SiC (silicon carbide) (P6_3mc), substitutional P on the Si site at the Si-core 90° Shockley partial in the basal plane, 4H polytype, Burgers vector 1/3⟨1-100⟩, line along ⟨11-20⟩, glide plane (0001), core structure: glide set, with the double-period reconstruction, one defect per 12.3 Å of line; DFT (r2SCAN) (remark: this method missed its lab check in Si); segregation energy to the dislocation for charge state +1, sign chosen so that positive means attraction 0.75 eV
amorphous oxide with a metal composition of In:Ga:Zn = 1:3:2, Ga atom (bonded to 4 O; 2.43 Å from the defect) at interstitial H (charge -1; as a hydroxyl; nearest metals Ga at 2.4 Å, Zn at 2.5 Å, Zn at 2.5 Å, Zn at 2.7 Å and Ga at 2.7 Å); HSE06 on r²SCAN geometries (remark: such values missed their lab check; a learned potential made the glass; metals trap two of the electrons, and in HSE06 such forms are almost never as stable as charge +1; includes a lasting rearrangement of the glass); nuclear quadrupole coupling constant C_Q of ⁷¹Ga 20.9 MHz
Mo3Al (Pm-3n), suspended 0.42 nm diameter [111]-oriented nanowire, 8 atoms per repeat, as Al2Mo6, 300 K, current along the wire; DFT (r2SCAN) (remark: not checked against measurements; partly reconstructed from the ideal cut; magnetic here, unlike the bulk, perhaps spuriously; functionals differ widely on its moments; its moments gain little, and may vanish with more k-points); ballistic conductance for a Fermi level shift of -0.2 eV 0.814 G₀; ballistic conductance for a Fermi level shift of -0.1 eV 0.501 G₀; ballistic conductance for a Fermi level shift of +0.1 eV 0.495 G₀; ballistic conductance for a Fermi level shift of +0.2 eV 0.980 G₀
B/Lu co-substituted wurtzite AlN with cation-site fractions of 8.33% B and 8.33% Lu, stress-free, one quasi-random Al40B4Lu4N48 cell; DFT-PBEsol (remark: the same calculation in HSE06 missed its lab check); calculated energy band gap (counting any defect levels) 3.5 eV
Ru(0001) surface with a 1/4 ML p(2×2) oxygen adlayer in hcp hollow sites, Ti atom (in Cl3Ti; bonded to 3 Cl, and to 2 O and Ru of the surface) of reacted TiCl4 (split into Cl3Ti (on O and Ru) and Cl (on Ru)), coverage 0.99 per nm²; PBEsol ΔSCF on r²SCAN+rVV10 geometries (remark: not checked against measurements; other products may be lower; less sure for a transition metal in a compound); titanium 2p3/2 core-electron binding energy shift (ΔCEBE) from Ti bonded to 4 Cl in gaseous TiCl4, after addition of the work function of the surface without adsorbate -3.85 eV
Si-terminated TiSi(210) slab with N2 adsorbed (bulk axes b < c < a); rev-vdW-DF2; ZPE change on adsorption 0.05 eV; sum of net atomic Bader charges over the adsorbate -0.23 e; Δφ on adsorption at 0.97 nm² per adsorbate 0.08 eV; upper end of the adsorbate's harmonic vibrational spectrum 2169 cm-1
the gas-phase ligand exchange NbCl5 + Si2H6 → NbHCl4 + SiH3SiH2Cl; r²SCAN-D4//ωB97X-D3(BJ) (remark: not checked against measurements); enthalpic barrier at 298 K from infinitely separated reactants along the singlet reaction path 70.9 kJ/mol
sublimation Zr2(NMe2)8(s) → Zr2(NMe2)8(g), molecular crystal, space group C2/c, 2 formula units per primitive cell, hypothetical packing copied from the Hf analogue; rev-vdW-DF2 (remark: this method missed its lab check on differences between like compounds); ΔZPE of sublimation -2.3 kJ/mol
near-interfacial V_O defect with one F atom added, a-Al2O3 on a-In3GaZn2O8, 2.2 Å into the amorphous Al2O3 from interface 1; hybrid DFT (HSE06) (remark: one site in one model; a nearby site is lower; a lower state of another sort isn't counted; a lower structure may be missing; not checked against measurements); binding energy of F relative to a free F atom (positive if bound), Fermi level at the VBM of amorphous In3GaZn2O8 3.35 eV; binding energy of F relative to a free F atom (positive if bound), Fermi level at midgap of amorphous In3GaZn2O8 4.48 eV; binding energy of F relative to a free F atom (positive if bound), Fermi level at the CBM of amorphous In3GaZn2O8 5.62 eV
gas-phase reaction AlH3(CO) → AlH3 + CO; ωB97M(2)//PBE0-D3(BJ) (remark: this method missed its lab check); bond strength as the dissociation enthalpy at T = 298 K 41.2 kJ/mol
gaseous Mo(NtBu)(OH), name: (tert-butylimido)(hydroxo)molybdenum; ωB97X-D3(BJ); ZPE 3.802 eV
surface reaction C2H5_ads → C2H4_ads + H_ads on single-crystal Mo(321); RPBE//rev-vdW-DF2; barrier height from the adsorbed reactant to the transition state 0.21 eV
monoclinic zirconium dioxide, N incorporated on the O sublattice (N(O)), charge 0, spin 1/2, on the O site with 3 Zr at a mean 2.09 Å, about C1 symmetry, nucleus: Zr with 6 O at 2.04 to 2.27 Å and 1 N at 2.20 Å, 2.2 Å from the atom with the most spin; PBEsol on HSE06 geometries (remark: this charge is never the stable one; the isotropic part lacks core polarization); ⁹¹Zr anisotropic hyperfine coupling constant b (A∥ = a + 2b) 0.40 MHz
dehydrated a-SiO2 (strained, exposed Si sites, 1.4 free OH nm⁻²), surface Si atom (bonded to 4 O, and to N of the adsorbate; 1.5 Å below the adsorbate-free surface's top heavy atom) beside intact adsorbed N2H4, coverage 0.69 per nm²; r²SCAN on r²SCAN+rVV10 geometries (remark: one small patch, and a learned potential made the glass; the surface is metastable, as it has a lower form); Bader charge on Si in the ground state 3.20 e; Bader charge on Si in the core-hole state, including the charge of the hole 3.27 e
amorphous In-Ga-O with In:Ga = 2:1, In atom (bonded to 6 O at 2.02 to 2.62 Å), defect-free, quenched sample 2; LAK on r²SCAN geometries (remark: such values missed their lab check, which had only other elements; a learned potential made the glass); ¹¹⁵In nuclear quadrupole coupling constant (C_Q) 255 MHz
the gas-phase reaction MoBr3 → MoBr2 + Br; a collision-limit estimate on CCSD(T)//PBE0-D3(BJ) with Lindemann falloff (remark: not checked against measurements); common logarithm of an upper bound to k in s⁻¹ at 300 °C, N2 bath gas at 100 Pa -15.7
gas-phase reaction ScCp2(SiMe3) → ScCp2 + SiMe3; ωB97M-V//PBE0-D3(BJ) (remark: not checked against measurements); bond strength as the dissociation enthalpy at T = 298 K 221.8 kJ/mol; G(products) − G(reactants) at 298 K and 1 bar 165 kJ/mol; G(products) − G(reactants) at 500 K and 1 bar 126 kJ/mol; G(products) − G(reactants) at 700 K and 1 bar 87 kJ/mol
sapphire (aluminum oxide), vacancy–H complex (V(Al)–H(i)), charge -1, spin 1/2, about C1 symmetry, nucleus: Al with 6 O at 1.75 to 2.08 Å, 1.94 Å from the atom with the most spin; PBEsol on HSE06 geometries (remark: the isotropic part lacks core polarization); ²⁷Al Fermi contact coupling A_iso -13.3 MHz; ²⁷Al dipolar hyperfine coupling b (A∥ = a_iso + 2b) 0.77 MHz
amorphous In-Ga oxide (In:Ga = 1:1), Ga atom (bonded to 5 O; 3.39 Å from the defect) at interstitial H (charge -1; as H on metal; nearest metals Ga at 1.7 Å, Ga at 2.2 Å, In at 2.3 Å, In at 2.9 Å and Ga at 3.1 Å); HSE06 on r²SCAN geometries (remark: such values missed their lab check; a learned potential made the glass; usually not the lowest form at this charge; includes a lasting rearrangement of the glass); nuclear quadrupole coupling constant C_Q of ⁷¹Ga -9.8 MHz
gaseous NO, name: nitric oxide; ωB97X-D3(BJ); ZPE 0.126 eV; harmonic vibrational frequency 2035 cm-1
Si2H6* + I* → SiH3SiH2* + HI* step on the (111) surface of Cu; harmonic transition-state theory on rev-vdW-DF2 (remark: this method missed its lab check on barriers; close to its periodic image, so may depend on the cell's size; only an estimate, as no saddle converged); lg(k_rev/s⁻¹) at 300 °C, site-normalised, unit coverages 11.5
BaF2(111), reaction Ba* + 2 F* + Al(CH3)3(g) → Ba vacancy + BaF(CH3)(g) + AlF(CH3)2(g) at a top Ba atom (originally bonded to 7 F), 1.48 nm² cell; ωB97M-V//r²SCAN+rVV10 (remark: r2SCAN+rVV10 missed its lab check on which materials etch); overall energy of reaction per atom etched 6.94 eV
conversion of adsorbed MoCl4 and adsorbed SiCl3 into adsorbed MoCl3 and adsorbed SiCl4 on Si-terminated Mo3Si(110); RPBE//rev-vdW-DF2 (remark: this method puts whole depositions too far uphill); ΔrE for separately adsorbed species 0.35 eV
C diffusion along the coincidence interface of Rh(111) with O-terminated α-quartz SiO2(0001), matched at 13:4 surface cells, rotated by 13.9°, SiO2 strained by -1.5% and -1.5%; DFT (r2SCAN) (remark: this method missed its lab check; an idealized interface); ΔE_sub of C relative to the most stable C state there 0.55 eV; excess energy of C on an interstitial site over the most favorable C configuration there 0.00 eV
amorphous Ga-Zn oxide (Ga:Zn = 5:1), O atom (bonded to 2 Ga and 1 Zn; 3.01 Å from the defect) at an O vacancy (charge 0; the missing O was bonded to 3 Ga; nearest metals Ga at 1.4 Å, Ga at 1.5 Å, Ga at 2.1 Å, Ga at 3.2 Å and Ga at 3.3 Å); LAK on r²SCAN geometries (remark: such values missed their lab check; a learned potential made the glass); nuclear quadrupole coupling constant C_Q of ¹⁷O 5.09 MHz
Gd-doped polar orthorhombic HfO2 (Pca2₁) with Gd on 6.25% of cation sites and charge-compensating vacancies on 1.56% of O sites, (111) film at -3% biaxial strain, one quasi-random Hf30Gd2O63 cell, single domain, axis 1 the long one and 3 along the polarization as counted from fluorite; DFT (r2SCAN) (remark: not checked against measurements); elastic stiffness coefficient c11 (Voigt notation) 422 GPa; elastic stiffness coefficient c22 (Voigt notation) 412 GPa; elastic stiffness coefficient c33 (Voigt notation) 408 GPa; elastic stiffness coefficient c23 (Voigt notation) 143 GPa; elastic stiffness coefficient c13 (Voigt notation) 146 GPa; elastic stiffness coefficient c12 (Voigt notation) 180 GPa
WSi2 (tungsten disilicide) (I4/mmm), 1/2[1-11](110) slip, between atomic planes 2.26 Å apart, under 2% tensile biaxial strain in the plane; RPBE on r²SCAN geometries (remark: not checked against measurements); unstable stacking energy, atoms relaxed only perpendicular to the fault plane 2061 mJ/m²
GaP (gallium phosphide), native Ga interstitial (Ga(i)), in its lowest form at each charge; hybrid DFT (HSE06) (remark: not checked against measurements); isotropic elastic dipole in charge state +1 with the Fermi level at the VBM (positive for lattice expansion) 10.5 eV
ZrB2 (zirconium diboride) (P6/mmm), tungsten impurity atoms dissolved, rich limits set by the pure elements or spontaneous vacancies, ignoring other compounds; RPBE on r²SCAN geometries (remark: not checked against measurements; may not be converged with the cell's size; this route is in doubt); equilibrium interstitial diffusion activation energy Q in the Zr-rich limit, measured from its lowest-energy site 11.80 eV; equilibrium interstitial diffusion activation energy Q in the B-rich limit, measured from its lowest-energy site 14.79 eV
clean NiSi(010) surface (indexed in Pnma with b as the shortest axis), N atom (bonded to 2 Si and 2 Ni of the surface) of adsorbed atomic N, coverage 0.89 per nm²; r²SCAN+rVV10 (remark: the thin slab distorts; the surface is metastable, as it has a lower form); smallest r(N–Si) to a substrate atom 1.73 Å; distance from N to the farthest surface Si atom bonded to it 1.75 Å; smallest r(N–Ni) to a substrate atom 1.98 Å; distance from N to the farthest surface Ni atom bonded to it 2.26 Å; height h above the top non-H atom of the adsorbate-free slab 0.5 Å
unpassivated Cu2O(111) surface, ligand transfer O* + Hacac → O-H* + acac*, which hands acac to a top Cu atom (originally bonded to 1 O), 1.24 nm² cell; r²SCAN+rVV10; O-Cu separation at the saddle point (bond formed in the reaction) 1.83 Å; H-O separation at the saddle point (bond formed in the reaction) 1.19 Å; interatomic H-O distance in the activated complex (bond cleaved by the reaction) 1.22 Å; ν_imag of the transition state (lower bound) 387 cm-1
gas-phase reaction CoCl2(tmeda) + NH3 → CoCl(NH2)(tmeda) + HCl, tmeda: tetramethylethylenediamine; PBE0-D3(BJ) (remark: not checked against measurements); reaction enthalpy change, ΔH_rxn (298 K) 137.4 kJ/mol; entropy of reaction at 298 K and 1 bar 4 J/(mol K)